| Compound | Symmetry | Theory | Hydrostatic bulk modulus [GPa] |
|---|---|---|---|
| northupite (Na$_3$Mg(CO$_3$)$_2$Cl) | - | r2SCAN meta-GGA | 54.2 |
| YbOs2 | P63/mmc | r2SCAN meta-GGA | 217 |